| formula | space group | method | enthalpy of formation [eV atom⁻¹] |
|---|---|---|---|
| Tl2Se3(PF6)2 | P1, no. 1 | DFT-HSE06 | -2.21 |
| LiZnNb3O9 | P3c1, no. 158 | DFT-r2SCAN | -2.66 |
| ScPd3H | Pm-3m, no. 221 | DFT-r2SCAN | -0.71 |
| TlBC4N4 | I41/a, no. 88 | DFT-r2SCAN | 0.21 |
| LiCuZn4 | P-3m1, no. 164 | DFT-r2SCAN | -0.12 |
| CsScSn2O6 | P2/m, no. 10 | r2SCAN+rVV10 | -2.35 |
| NaLi2Al3F12 | C2/c, no. 15 | r2SCAN+rVV10 | -3.62 |
| Rb2AgNbSe4 | Fddd, no. 70 | r2SCAN+rVV10 | -1.08 |